compound; system; functional; remark; result
breaking of the Sn-O bond in a cluster model of SnO2, Sn(OH)3-OSn(OH)3, on reaction with NH3 in the aqueous phase; 3 further explicit waters, etchant at 1 mol/L, a path on which the metal first binds the new group; ωB97M-V/C-PCM//B3LYP-D4; "this method missed its lab check; includes the metal's uptake of water; the metal may hold too few waters; forms with a further bridge, which can be much lower, were left out"; "Gibbs free energy of the reactant complex relative to the separated reactants at 25 °C -105.4 kJ/mol; ΔG‡(TS1) vs. separated reactants (Sn–N formation, 25 °C) -68.1 kJ/mol; ΔG(INT) relative to isolated reactants (bond unbroken, new metal-bound group other than H₂O, T = 25 °C) -136.9 kJ/mol; ΔG of TS2 vs. separated reactants (Sn–O cleavage, 25 °C) -80.4 kJ/mol; free energy of the product complex with respect to the isolated reactants at 25 °C -77.3 kJ/mol"
aqueous cleavage of the Si-N bond of Si(NH2)2-NH in the ring Si(NH2)2NH(SiH2NH)2 (a cluster model of silicon nitride) by F⁻; 3 further explicit waters, etchant at 1 mol/L, associative path; ωB97M-V/SMD//B3LYP-D4; this method missed its lab check; "Gibbs free energy of the reactant complex relative to the separated reactants at 25 °C 27.9 kJ/mol; Gibbs free energy of the first intermediate (adduct) relative to the separated reactants at 25 °C 50.2 kJ/mol; relative Gibbs energy of TS2 (hydrogen transfer, 25 °C, separated reactants as zero) 77.0 kJ/mol; second-intermediate free energy referenced to the free reactants (adduct, 25 °C) 71.2 kJ/mol; Gibbs free energy change for forming the third intermediate (adduct) from the isolated reactants at 25 °C 71.8 kJ/mol; G(TS3, Si-N breaking) − ΣG(isolated reactants) at 25 °C 78.5 kJ/mol"
the aqueous cleavage of the Si-F bond of Si(SiH3)3-F (a cluster model of silicon after a halogen's etch) by acid hydrolysis with H3O⁺; 3 further explicit waters, etchant at 1 mol/L, direct path with no adduct; ωB97M-V/SMD//B3LYP-D4; "this method missed its lab check; probably too high, as the hydronium must stay beside the bond"; "Gibbs free energy of the reactant complex relative to the separated reactants at 25 °C 35.2 kJ/mol; free energy of the product complex with respect to the isolated reactants at 25 °C 66.6 kJ/mol"
Si-Br hydrolysis (aq., NH3-assisted, Si(SiH3)3-Br cluster for post-halogen-etch Si); 3 further explicit waters, etchant at 1 mol/L, direct path with no adduct; ωB97M-V/C-PCM//B3LYP-D4; this method missed its lab check; "Gibbs free energy of the reactant complex relative to the separated reactants at 25 °C 31.4 kJ/mol; free energy of the product complex with respect to the isolated reactants at 25 °C -51.4 kJ/mol"
aqueous cleavage of the Si-C bond of Si(OH)3-CH2NH2 (a cluster model of a low-k film, as made or after a plasma) by HF; 3 further explicit waters, etchant at 1 mol/L, associative path; ωB97M-V/SMD//B3LYP-D4; this method missed its lab check; "Gibbs free energy of the reactant complex relative to the separated reactants at 25 °C -33.3 kJ/mol; ΔG‡(TS1) vs. separated reactants (Si–F formation, 25 °C) -8.2 kJ/mol; free energy ΔG of the reaction intermediate referenced to infinitely separated reactants (adduct, 25 °C) -26.3 kJ/mol; Gibbs free energy of TS2 (Si–C bond cleavage with H transfer) relative to the separated reactants at 25 °C 76.8 kJ/mol; free energy of the product complex with respect to the isolated reactants at 25 °C -127.9 kJ/mol"
the aqueous cleavage of the P-O bond of PO(OH)2-OPO(OH)2 (a cluster model of phosphosilicate glass) by HF; 3 further explicit waters, etchant at 1 mol/L, associative path; r²SCAN-D4/SMD//B3LYP-D4; this method missed its lab check; "Gibbs free energy of the reactant complex relative to the separated reactants at 25 °C -33.6 kJ/mol; Gibbs energy of activation for TS1 measured from the separated reactants (P-F formation and H transfer, 25 °C) 50.9 kJ/mol; Gibbs free energy of the first intermediate (adduct) relative to the separated reactants at 25 °C 23.8 kJ/mol; second-intermediate free energy referenced to the free reactants (adduct, 25 °C) 4.7 kJ/mol; free energy of the third transition state (P-O bond breaking with hydrogen transfer) with respect to the isolated reactants at 25 °C 3.1 kJ/mol; free energy of the product complex with respect to the isolated reactants at 25 °C -60.5 kJ/mol"
Si-Si bond cleavage in Si(OH)3-SiH3 (a cluster model of silicon) by HF in aqueous solution; 4 further explicit waters, etchant at 1 mol/L, associative path; r²SCAN-D4/SMD//B3LYP-D4; this method missed its lab check; "Gibbs free energy of the reactant complex relative to the separated reactants at 25 °C 12.8 kJ/mol; ΔG‡(TS1) vs. separated reactants (Si–F formation, 25 °C) 48.9 kJ/mol; Gibbs free energy of the first intermediate (adduct) relative to the separated reactants at 25 °C 28.6 kJ/mol; G_rel of the second TS (Si–Si bond rupture, 25 °C, zero at the isolated reactants) 63.6 kJ/mol; Gibbs free energy of the second intermediate (bond cleaved, new group on the central atom) relative to the separated reactants at 25 °C 43.3 kJ/mol; ΔG(separated reactants → H-transfer TS3) at 25 °C 42.8 kJ/mol"
breaking of the Al-N bond in a cluster model of AlN, Al(OH)2(H2O)-NHAl(OH)2(H2O), on reaction with HF in the aqueous phase; 3 further explicit waters, etchant at 1 mol/L, a path on which the metal first binds the new group; PBE0-D3(BJ)/SMD//B3LYP-D4; "this method missed its lab check; includes the metal's uptake of water; the metal may hold too few waters; forms with a further bridge, which can be much lower, were left out"; "Gibbs free energy of the reactant complex relative to the separated reactants at 25 °C -10.3 kJ/mol; Gibbs energy of activation for TS1 measured from the separated reactants (Al-F formation and H transfer, 25 °C) 7.0 kJ/mol; ΔG(INT) relative to isolated reactants (bond unbroken, new metal-bound group other than H₂O, T = 25 °C) -49.4 kJ/mol; ΔG of TS2 vs. separated reactants (Al–N cleavage, 25 °C) 2.8 kJ/mol; free energy of the product complex with respect to the isolated reactants at 25 °C -81.4 kJ/mol"
wet-chemical oxidation of the silicon–germanium bond in SiH(SiH3)2–GeH3 (SiGe cluster model) by aqueous peracetic acid; 3 further explicit waters, etchant at 1 mol/L, one-step oxidation; ωB97M-V/C-PCM//B3LYP-D4; this method missed its lab check; "Gibbs free energy of the reactant complex relative to the separated reactants at 25 °C 34.3 kJ/mol; Gibbs energy of the transition state relative to the separated reactants (Si-O forms, Ge-O forms, Si-Ge breaks, O-O breaks and 2 H transfers, 25 °C) 137.3 kJ/mol; free energy of the product complex with respect to the isolated reactants at 25 °C -375.8 kJ/mol"
Ge–Ge bond oxidation in GeH(GeH3)(OH)-GeH3 (a germanium cluster model) by H2O2 in aqueous solution; 3 further explicit waters, etchant at 1 mol/L, multistep oxidation; ωB97M-V/SMD//B3LYP-D4; this method missed its lab check; "Gibbs free energy of the reactant complex relative to the separated reactants at 25 °C 21.3 kJ/mol; Gibbs activation energy ΔG‡ of TS1 measured from the separate reactants (2 H transfers with formation of the Ge-O bond, 25 °C) 107.6 kJ/mol; free energy ΔG of the reaction intermediate referenced to infinitely separated reactants (adduct, 25 °C) 99.4 kJ/mol; Gibbs free energy of TS2 (Ge–O bond formation, Ge–Ge and O–O bond cleavage) relative to the separated reactants at 25 °C 150.3 kJ/mol; free energy of the product complex with respect to the isolated reactants at 25 °C -356.4 kJ/mol"
neutral In–O bond hydrolysis in InF2(H2O)–OIn(OH)2(H2O) (In2O3 cluster model) in water; 3 further explicit waters, in pure water, hydrolysis; r²SCAN-D4/SMD//B3LYP-D4; "this method missed its lab check; includes the metal's uptake of water; the metal may hold too few waters; forms with a further bridge, which can be much lower, were left out"; "Gibbs free energy of the reactant complex relative to the separated reactants at 25 °C -69.3 kJ/mol; G(TS) − ΣG(isolated reactants) for In–O bond cleavage at 25 °C -22.1 kJ/mol; free energy of the product complex with respect to the isolated reactants at 25 °C -50.4 kJ/mol"
the aqueous cleavage of the Ge-H bond of GeF3-H by HF; 3 further explicit waters, etchant at 1 mol/L, associative path; LC-ωPBE-D3(BJ)/SMD//B3LYP-D4; this method missed its lab check; "Gibbs free energy of the reactant complex relative to the separated reactants at 25 °C 33.3 kJ/mol; Gibbs free energy of the first intermediate (adduct) relative to the separated reactants at 25 °C 15.5 kJ/mol; Gibbs free energy of TS2 (Ge–F bond formation with H transfer) relative to the separated reactants at 25 °C 56.5 kJ/mol; second-intermediate free energy referenced to the free reactants (adduct, 25 °C) 16.7 kJ/mol; Gibbs energy of the third transition state relative to the separated reactants (Ge-H breaks and H transfer, 25 °C) 88.4 kJ/mol; free energy of the product complex with respect to the isolated reactants at 25 °C -20.4 kJ/mol"
aqueous cleavage of the Si-O bond of Si(OH)-O at a corner of the cage Si4O6, whose other corners bear H (a cluster model of SiO2) by water; 3 further explicit waters, in pure water, associative path; ωB97M-V/SMD//B3LYP-D4; this method missed its lab check; "Gibbs free energy of the reactant complex relative to the separated reactants at 25 °C 14.5 kJ/mol; ΔG‡(TS1) vs. separated reactants (Si–O formation, 25 °C) 36.0 kJ/mol; Gibbs free energy of the first intermediate (adduct) relative to the separated reactants at 25 °C 26.8 kJ/mol; second-intermediate free energy referenced to the free reactants (adduct, 25 °C) 47.2 kJ/mol; free energy of the third transition state (Si-O bond breaking with hydrogen transfer) with respect to the isolated reactants at 25 °C 62.5 kJ/mol; free energy of the product complex with respect to the isolated reactants at 25 °C -57.2 kJ/mol"
Ge-H bond cleavage in GeH(SiH3)F-H (SiGe cluster model) by aqueous HF; 3 further explicit waters, etchant at 1 mol/L, associative path; LC-ωPBE-D3(BJ)/SMD//B3LYP-D4; this method missed its lab check; "Gibbs free energy of the reactant complex relative to the separated reactants at 25 °C 24.3 kJ/mol; free energy ΔG of the reaction intermediate referenced to infinitely separated reactants (adduct, 25 °C) 42.6 kJ/mol; free-energy change at 25 °C on going from the separated reactants to the second transition state (in which Ge–H breaks and 2 H transfers occur) 128.7 kJ/mol; free energy of the product complex with respect to the isolated reactants at 25 °C 4.2 kJ/mol"
the aqueous cleavage of the Si-O bond of Si(OH)2-O in the ring Si(OH)2O(SiH2O) (a cluster model of strained SiO2) by acid hydrolysis with H3O⁺; 3 further explicit waters, etchant at 1 mol/L, associative path; LC-ωPBE-D3(BJ)/SMD//B3LYP-D4; "this method missed its lab check; probably too high, as the hydronium must stay beside the bond"; "Gibbs free energy of the reactant complex relative to the separated reactants at 25 °C 32.9 kJ/mol; ΔG‡(TS1) vs. separated reactants (Si–O formation, 25 °C) 52.3 kJ/mol; Gibbs free energy of the first intermediate (adduct) relative to the separated reactants at 25 °C 42.4 kJ/mol; relative Gibbs energy of TS2 (hydrogen transfer, 25 °C, separated reactants as zero) 40.6 kJ/mol; second-intermediate free energy referenced to the free reactants (adduct, 25 °C) 38.2 kJ/mol; TS3 free energy relative to infinitely separated reactants (Si–O scission with 3 H transfers, T = 25 °C) 48.3 kJ/mol"
breaking of the Ge–H bond in GeH3-H by aqueous HF2⁻; 3 further explicit waters, etchant at 1 mol/L, direct path with no adduct; LC-ωPBE-D3(BJ)/SMD//B3LYP-D4; this method missed its lab check; "Gibbs free energy of the reactant complex relative to the separated reactants at 25 °C 27.2 kJ/mol; transition-state Gibbs energy with respect to the separated reactants at 25 °C (Ge-F bond forming, Ge-H bond breaking, hydrogen transfer) 134.2 kJ/mol; free energy of the product complex with respect to the isolated reactants at 25 °C 21.0 kJ/mol"